Computed values

amorphous indium gallium zinc oxide with an atomic ratio of In:Ga:Zn = 1:1:2, Zn atom (with a share of the trapped electrons; neighbours O at 1.95, 2.00 and 2.13 Å; nearest metal Zn at 2.49 Å; 1.78 Å from the defect) at an O vacancy (charge 0; the missing O was bonded to 1 In, 1 Ga and 2 Zn; nearest metals Zn at 1.8 Å, In at 1.9 Å, Zn at 1.9 Å, Ga at 2.5 Å and Zn at 3.4 Å) / r2SCAN meta-GGA (remark: not checked against measurements; a learned potential made the glass; with the core hole its sign may differ) / initial-state ΔBE(Zn 1s) vs. the Zn mean in the defect-free film: 0.95 eV / initial-state zinc 1s core-electron binding energy minus that of the same atom without the defect: 0.87 eV
amorphous Ga2O3 (a-Ga2O3), Ga atom (bonded to 4 O and 1 H; to 5 O without the defect; 1.89 Å from the defect) at an O vacancy holding one H (charge -1; as H on metal; the missing O was bonded to 3 Ga; nearest metals Ga at 1.9 Å, Ga at 2.0 Å, Ga at 2.2 Å, Ga at 3.0 Å and Ga at 3.2 Å) / HSE06 on r2SCAN geometries (remark: such values missed their lab check; a learned potential made the glass; metals trap two of the electrons) / ⁷¹Ga quadrupolar coupling constant C_Q: -19.5 MHz
indium gallium oxide (amorphous, 1 In per 1 Ga), O atom (bonded to 2 In and 1 Ga at 1.85 to 2.09 Å), defect-free quenched configuration #5 / LAK on r2SCAN geometries (remark: such values missed their lab check; a learned potential made the glass) / ¹⁷O quadrupole coupling C_Q (eQV_zz/h): 5.48 MHz
N vacancy near the interface of Si3N4 on the polar faces of Al0.25Ga0.75N, 0.8 Å into the Al0.25Ga0.75N from interface 2, the N face, (000-1), of Al0.25Ga0.75N against Si3N4, total charge +2, reaction: H in the N vacancy → the vacancy + H on a nearby anion / r2SCAN + harmonic transition-state theory (remark: one path at one site in one model; only H's modes are counted; no tunnelling; not checked against measurements) / H/D KIE for the forward step at 125 °C: 1.7 / H/D KIE for the forward step at 400 °C: 1.5 / kr,H/kr,D at 125 °C: 4.7 / kr,H/kr,D at 400 °C: 2.6
adsorbate-free GaAs(110) at an in-plane lattice strain of +3.0%, neutral Sb atom on As's site, 1.44 nm² supercell / r2SCAN+rVV10 (remark: this method missed its lab check) / segregation energy from the sixth atomic layer to the top atomic layer, negative if favourable: -0.28 eV / E_seg (layer 6 → layer 2), negative if favorable: -0.03 eV / E_seg (layer 6 → layer 3), negative if favorable: -0.05 eV / segregation energy from the sixth to the fourth atomic layer, negative if favourable: -0.02 eV
α-cristobalite SiO2 (101) with a trimethylsiloxy grafting density of 2.4 nm⁻² and a surface OH density of 2.4 nm⁻², Ti atom (bonded to 4 F, and to O of the surface) of intact adsorbed TiF4, at a coverage of 0.61/nm² / r2SCAN ΔSCF on r2SCAN+rVV10 geometries (remark: its lab check passed, but had no case like this; one of several forms of this termination; its calibration, in a metal, may not carry over; less sure, as electrons probably drifted into a level that the hole pulls down; functionals disagree widely; less sure for a transition metal in a compound) / EB(Ti 2p3/2) (adsorbate-free surface E_vac = 0, calibrated to one experimental line): 464.64 eV
hexagonal NbB2 (space group P6/mmm, hexagonal), Nb-site Mg (Mg_Nb) / RPBE on r2SCAN geometries (remark: not checked against measurements) / defect formation energy of dissolved Mg, chemical potentials fixed by bulk Mg and bulk Nb: 1.00 eV
hexagonal La2O3, N–vacancy complex (N_O–V_O), charge 0, at a 4-fold site of O and a 6-fold site of O, Cs symmetry, atom: the defect's N, with 4 La as neighbours / r2SCAN meta-GGA / highest single-atom vibrational wavenumber with all other atoms frozen: 496 cm^-1 / Einstein-oscillator wavenumber ν̃_E for one atom vibrating along its second-stiffest axis in an otherwise rigid lattice: 463 cm^-1 / lowest vibrational wavenumber from the single-atom partial Hessian (all other atoms frozen): 387 cm^-1
indium zinc oxide (amorphous, 1 In per 2 Zn), O atom (bonded to 3 In and 2 Zn at 1.95 to 2.48 Å), defect-free quenched configuration #7 / LAK on r2SCAN geometries (remark: such values missed their lab check; a learned potential made the glass) / ¹⁷O quadrupole coupling C_Q (eQV_zz/h): 2.06 MHz
GaN(0001) surface with spectator H adatoms away from the reaction site, reaction N2H4(g) + Cl* → N2H3* + HCl(g) (exchange with a surface group; the molecule's H atom bonds to the surface group's Cl atom, and the rest of the molecule stays on the surface) at a surface Ga atom, θ_H = 0.75 ML, neighbouring Ga site occupied by H, cell area 1.05 nm² / r2SCAN+rVV10 / zero-point energy correction to the adsorption energy before reaction: 0.12 eV / zero-point vibrational energy (ZPVE) correction to the reaction energy between separated reactants and separated products: -0.08 eV
cubic AuAl2 (space group Fm-3m, cubic), B interstitial defect (B_i), lowest-energy site, B referenced to B2H6 with H2 as by-product / PBEsol on rescaled r2SCAN geometries (remark: not checked against measurements; the lowest interstitial has a host atom off its site, which may take a high barrier to reach) / E_sol (no ZPE): 2.69 eV / heat of solution with the ZPE correction calculated in r2SCAN: 2.32 eV
Al3Sc (space group Pm-3m), L12 structure, under a constant hydrostatic pressure of 4 GPa, in tension along [100], other stresses relaxed, stress and strain counted from the hydrostatic state / r2SCAN meta-GGA / minimum acoustic wave modulus ρv_min² (10% strain in tension): 26.2 GPa / minimum acoustic wave modulus ρv_min² (12.5% strain in tension): 2.0 GPa